First-principles data

compound & space group & method & density [g/cm³] & energy above competing phases [meV/atom] & cohesive energy [eV/atom] & states at Fermi level [per eV per atom] \\
\hline
Ta$_{4}$InC$_{2}$ & Cmcm, No. 63 & r2SCAN meta-GGA & 13.95 & 260 & 7.40 & 0.42 \\